First-principles data

PBEsol + Landauer transport gives the Σ5 (210)[001] symmetric tilt grain boundary in L1_2-type Al3Sc doped with interstitial fluorine (solute concentration per unit boundary area: 0.89 nm⁻²) (remark: the same calculation in r2SCAN missed its lab check on pure metals' clean boundaries) a ΔγGB (specific resistance change from the clean GB) of 0.26 fΩ m², a Sharvin-corrected specific resistance of 1.74 fΩ m², a mean electron reflectivity of 50.2 % and a Landauer G/A of 0.2881 ×10¹⁵ S/m².

r2SCAN gives an O atom (bonded to 1 In, 1 Ga and 2 Zn; 2.90 Å from the defect) (the lower in coupling of 2 such) at interstitial H (charge -1; as H on metal; nearest metals Zn at 1.7 Å, Zn at 1.7 Å, Zn at 2.6 Å, Zn at 2.8 Å and Zn at 3.3 Å) in amorphous InGaZnO4 (remark: such values missed their lab check; a learned potential made the glass; usually not the lowest form at this charge; includes a lasting rearrangement of the glass) a ¹⁷O C_Q of -2.39 MHz and an asymmetry parameter of the nuclear quadrupole interaction of 0.86.

PBE0-D3(BJ)//ωB97X-D3(BJ) gives gaseous MoH4⁻ (quartet, anion of: molybdenum tetrahydride) an electronic energy difference E(doublet) − E(quartet) of 0.50 eV.

rev-vdW-DF2 predicts that the band of the O-H stretch of hydrogen-bonded OH bonded to Si (the lower in wavenumber of 2 such; one mode per cell) at the reacting site before the step O-H* + O-SiCl3* → (O)2SiCl2* + HCl (earlier: SiCl4 binds at O-H and loses Cl as HCl) on amorphous SiO2 surface carrying 4.1 × 10¹⁴ OH/cm² (1.5 nm² supercell) (remark: such values missed their lab check in r2SCAN+rVV10; one small patch, and a learned potential made the glass) has an ω_harm of 3340 cm-1.

HSE06 gives H interstitial near the o-Hf0.5Zr0.5O2(100)/a-SiO2 interface (4.0 Å into the orthorhombic Hf0.5Zr0.5O2 from interface 2, bonded to 1 O at charge +1, bonded to 2 Hf + 1 Zr at charge -1) (remark: one site in one model; shallow levels aren't counted) a preferred charge state with EF at the top of the valence band of orthorhombic Hf0.5Zr0.5O2 of 1 e and a thermodynamically stable charge state at EF = E_CBM of orthorhombic Hf0.5Zr0.5O2 of -1 e.

HSE06 predicts that a Te-vacancy complex in Si (silicon) (charge +1, spin 1/2, about Cs symmetry, nucleus: Te with 3 Si at 2.59 to 2.60 Å, part of the defect, 3.74 Å from the atom with the most spin) has a site spin magnetisation (Voronoi-cell integration) of 0.012 electrons, a net s-electron spin within the atom's projector augmented-wave sphere of 0.002 electrons, an integrated p spin density inside the atomic PAW sphere of -0.001 electrons and a d-orbital spin population in the atom's PAW sphere of 0.003 electrons.

rev-vdW-DF2//r2SCAN+rVV10 gives the reaction H* + H* → H2(g) (recombinative desorption) at neighbouring atoms of two dimers in one row (Si-H and Si-H) on otherwise clean Si(001)-2×1, with one Ge atom in the nearest like top site that isn't bonded to the site (2.36 nm² cell) (remark: not checked against measurements; a bare dimer is flat rather than buckled in some state; includes a rearrangement after desorption) a desorption energy of the volatile product of -0.46 eV.

ωB97M-V//ωB97X-D3(BJ) gives the product complex for the gas-phase abstraction reaction RuCl4 + H → RuCl3 + HCl (total electron spin 1/2) (remark: not checked against measurements; a ground state's spin is unsure; spin-contaminated) a H − H(separated reactants) at 298 K of -207.5 kJ mol⁻¹.